DFT results

## a-HfO2 slab with 6.7 surface OH per nm², methoxo(methyl)bis(methylcyclopentadienyl)hafnium adsorbed on a full inhibitor layer of (dimethylamino)trimethylsilane (bound by SiMe3(NMe2) + H* → SiC3H9* + C2H7N; 2.5 per nm²), less one molecule per cell,, 1.19 nm² supercell
transition-state theory on rev-vdW-DF2//r2SCAN+rVV10 results
remark: not checked against measurements; one patch of a glass that a learned potential made; with estimated vibrations
Arrhenius activation energy of molecular desorption at 250 °C: 0.84 eV
log10(k_des/s⁻¹) for molecular desorption at 150 °C: 8.7
log10(k_des/s⁻¹) for molecular desorption at 250 °C: 10.7
log10(k_des/s⁻¹) for molecular desorption at 350 °C: 11.9

## free pair of neutral scandium and manganese atoms, lowest-lying state found, measured from the free-atom dissociation limit
scalar-relativistic r2SCAN results
remark: not checked against measurements
E_int at R = 1.8 Å: -0.530 eV
E_int at R = 2 Å: -0.806 eV

## rutile (110) TiO2/ZrO2 SL, 2 + 2 cation planes per period, cell relaxed to zero stress, P-1
DD-PBE0 on r2SCAN+rVV10 geometries results
remark: not checked against measurements
computed energy band gap: 3.95 eV

## Ni2Si (space group Pnma), off-center B on Ni's site, 4c nickel site, first neighbor a silicon atom 2.29 Å away
r2SCAN + defect scattering theory results
remark: not checked against measurements; a host atom left its site as it relaxed; another form has nearly the same energy
average residual resistivity per at.% over crystal directions, dilute limit: 29.3 μΩ cm per at.%
residual resistivity increase per at.% of defects along [100], dilute limit: 25.6 μΩ cm per at.%
residual resistivity increase per at.% of defects along [010], dilute limit: 28.3 μΩ cm per at.%
out-of-plane (c-axis) residual resistivity per at.%, dilute limit: 34.1 μΩ cm per at.%

## Ti2AlC (space group P63/mmc)
r²SCAN results
clamped-ion B under isotropic strain: 170 GPa

## acidic hydrolysis of Si(NH2)2(OH)-OSiH3 (a SiON cluster model) at the Si-O bond by H3O⁺ in aqueous solution, associative pathway, 3 additional explicit waters, etchant concentration 1 mol/L
DLPNO-CCSD(T)/CBS//B3LYP-D4 plus ωB97M-V/SMD solvation results
remark: this method missed its lab check
complexation free energy at 25 °C (reactant complex minus separated reactants): -14.0 kJ/mol
Gibbs free energy of the first transition state (Si-O bond formation) relative to the separated reactants at 25 °C: 6.7 kJ/mol
relative free energy ΔG of the adduct IM1 at 25 °C (separated reactants taken as zero): -11.6 kJ/mol
second-intermediate free energy referenced to the free reactants (adduct, 25 °C): 5.1 kJ/mol
free energy of the third transition state (2 hydrogen transfers) relative to the isolated reactants at 25 °C: 8.2 kJ/mol
Gibbs free energy change for forming the third intermediate (adduct) from the isolated reactants at 25 °C: -72.2 kJ/mol

## Si dangling bond with three C neighbors and an added H atom near the polar 4H-SiC/SiO2 interface, d = 0.8 Å into 4H-SiC, interface 1: SiO2/Si-face 4H-SiC(0001)
HSE06 results
remark: one site in one model; a lower structure may be missing; this method missed its lab check
binding energy (positive if bound) relative to interstitial H 7.0 Å into the 4H-SiC (Fermi level at the VBM of 4H-SiC): 0.22 eV
binding energy (positive if bound) relative to interstitial H 7.0 Å into the 4H-SiC (Fermi level at mid-gap of 4H-SiC): 3.35 eV
binding energy (positive if bound) relative to interstitial H 7.0 Å into the 4H-SiC (Fermi level at the CBM of 4H-SiC): 2.31 eV

## gas-phase dissociative ionization e⁻ + Zn(Me-amd)2 → Zn(Me-amd) + Me-amd⁺ (rearranged) + 2 e⁻, Me-amd: N,N'-dimethylacetamidinato
B2GP-PLYP-D3(BJ)//ωB97X-D3(BJ) results
remark: not checked against measurements
0 K thermochemical threshold energy: 11.91 eV

## reaction Ti(CH3CH(CH3)O)(CH3C(CH3)O)* → Ti(CH3CH(CH3)O)* + CH3C(CH3)O* on Al-terminated Al3Ti(110)
harmonic transition-state theory on rev-vdW-DF2 results
remark: this method missed its lab check on barriers; the saddle has no imaginary mode on a rigid slab
log10 of the site-normalized backward rate constant in s⁻¹ at unit coverages, 300 °C: 9.6

## Gd-doped, O-deficient tetragonal ZrO2 (P42/nmc) with Gd on 6.25% of cation sites and compensating vacancies on 1.56% of O sites, epitaxially strained to the (001) plane of the polar phase at 0% biaxial strain, in its own lowest-energy orientation, single Zr30Gd2O63 SQS
HSE06 on r2SCAN+rVV10 geometries results
remark: the same calculation in r2SCAN+rVV10 missed its lab check
relative energy (polar Pca2_1 film = 0): 14.6 meV per formula unit

## a-InGaZnO4 at a low density of 5.24 g/cm³, O atom (bonded to 1 In and 2 Ga at 1.84 to 2.10 Å), melt-quench model no. 5, without defects
HSE06 on r2SCAN geometries results
remark: such values missed their lab check; a learned potential made the glass
electric quadrupole coupling constant C_Q of the O-17 nucleus: 5.67 MHz

## amorphous Ga-Zn oxide (Ga:Zn = 1:2), O atom (bonded to 1 Ga and 2 Zn; 2.88 Å from the defect) at interstitial H (charge +1; as a hydroxyl; nearest metals Ga at 2.4 Å, Zn at 2.5 Å, Zn at 2.5 Å, Zn at 2.6 Å and Zn at 2.8 Å)
r²SCAN results
remark: such values missed their lab check; a learned potential made the glass; includes a lasting rearrangement of the glass
electric quadrupole coupling constant C_Q of the O-17 nucleus: 4.71 MHz
electric field gradient asymmetry parameter: 0.88

## polar orthorhombic (Pca21) ZrO2 with Mg on 3.12% of the cation sites and W on 3.12% of the cation sites, stress-free, one quasi-random Zr30MgWO64 cell, single domain, axis 1 the long one and 3 along the polarization as counted from fluorite
LDA results
remark: not checked against measurements
piezoelectric coefficient e33: -1.80 C m⁻²
piezoelectric coefficient e31: -1.44 C m⁻²
piezoelectric coefficient e32: -1.72 C m⁻²
piezoelectric coefficient e15: -0.21 C m⁻²
piezoelectric coefficient e24: 0.77 C m⁻²

## the gas-phase dissociative electron attachment e⁻ + C2F5 → C2F4 + F⁻, parent molecule: pentafluoroethyl radical
PBE0-D3(BJ)//ωB97X-D3(BJ) results
remark: not checked against measurements
0 K thermochemical threshold energy: -0.07 eV

## the gas-phase dissociative electron attachment e⁻ + TiFCl2 → TiFCl⁻ + Cl
B2GP-PLYP-D3(BJ)//ωB97X-D3(BJ) results
remark: not checked against measurements; a ground state's spin is unsure; spin-contaminated
0 K thermochemical threshold energy: 3.58 eV

## amorphous In-Ga-Zn-O (In:Ga:Zn = 1:1:2), H atom (of a hydroxyl; nearest O at 1.033 and 1.51 Å; its O has Ga at 1.88 Å (which has 4 O), Zn at 2.03 Å (3 O), In at 2.30 Å (6 O)) at interstitial H (charge -1; as a hydroxyl; nearest metals Ga at 2.3 Å, Zn at 2.4 Å, Zn at 2.5 Å, Ga at 2.6 Å and In at 2.8 Å)
LAK on r2SCAN geometries results
remark: such values missed their lab check, which had only other elements; a learned potential made the glass; metals trap two of the electrons, and in HSE06 such forms are almost never as stable as charge +1; includes a lasting rearrangement of the glass
²H quadrupolar coupling constant (C_Q): 0.123 MHz
electric field gradient asymmetry parameter: 0.03

## Nb (space group Im-3m), free-standing 1.88 nm thick (110) film, [001] transport, 8 ML slab, 300 K
PBEsol on rescaled r2SCAN geometries results
remark: not checked against measurements
Sharvin conductance per unit width: 40.5 G₀/nm
conductance per unit cross-section in the ballistic limit: 1.69 ×10¹⁵ S/m²
ratio of ballistic conductance per cross-sectional area to that of the bulk: 0.854
(σ/τ)/(σ/τ)_bulk at equal constant τ: 0.784

## gas-phase dissociative electron attachment e⁻ + HfCpCl2 → HfCl2⁻ + Cp
PBE0-D3(BJ)//ωB97X-D3(BJ) results
remark: not checked against measurements
0 K thermochemical threshold energy: 3.41 eV

## amorphous WO3 with 4.1 OH per nm² (a model of tungsten's native oxide) versus amorphous SiO2 with 4.1 OH per nm², initial uptake of MoOF4 with no inhibitor, precursor at 10 Pa
transition-state theory on optB88-vdW//r2SCAN+rVV10 (no better than guessing on published processes) results
remark: r2SCAN+rVV10 missed its lab check on sticking probabilities; first steps on ideal surfaces, not a film's selectivity; one patch of a glass that a learned potential made; the slab has a lower form; this approach missed its lab check on selectivity; uptake on oxidised W may be too high
log10 of the uptake rate on oxidised W over that on SiO2 at 250 °C: -0.1
log10 of the uptake rate on oxidised W over that on SiO2 at 400 °C: 0.3
log10 of the uptake rate on oxidised W over that on SiO2 at 550 °C: 0.6

## c-[CCCH2CHCHCCH2CH]* + O* → c-[CCCH2CHCHCCHCH]* + OH* on Rh(111)
optB88-vdW//rev-vdW-DF2 results
remark: not checked against measurements
energy of reaction with all species adsorbed separately: 0.07 eV

## aqueous cleavage of the Ge-O bond of GeH(GeH3)2-OH (a cluster model of germanium) by HF with H3O⁺, microsolvated by 3 additional H2O, c(preassociated etchant) = 1 mol/L, associative path
PBE0-D3(BJ)/SMD//B3LYP-D4 results
remark: this method missed its lab check; no saddle was found, so a constrained structure stands in for it
ΔG(isolated reactants → transition state 2) for cleavage of the Ge–O bond at 25 °C: 15.4 kJ/mol

## ZrO2:Nd (Pca2₁, 6.25% cation-site substitution, 1.56% of O sites vacant for charge balance), cell and ions relaxed to zero stress, single Zr30Nd2O63 SQS cell
r2SCAN+rVV10 results
remark: not checked against measurements
mean electronic dielectric constant: 5.00

## elementary step CO2* → CO* + O* on C-covered Mo(110) with 5.3 preadsorbed C atoms per nm², surface cell area 1.12 nm²
RPBE//rev-vdW-DF2 results
remark: the surface itself rearranges; the layer has a lower arrangement that the search missed
activation energy (E_a) relative to the adsorbed reactant state: 0.56 eV

## a shorted capacitor of polar (Pca21) Hf0.5Zr0.5O2 (111) between Ru(0001) electrodes, 6 cation planes thick, ordered alloy, hcp Ru strained to fit the film, abrupt single-domain model, polarization counted from cubic fluorite, with 1/2 F added for each outermost cation at its top interface, polarized toward the top interface
TASK on r2SCAN+rVV10 geometries results
remark: not checked against measurements
shift in the top-electrode electron injection barrier, referenced to the stoichiometric interface: 0.14 eV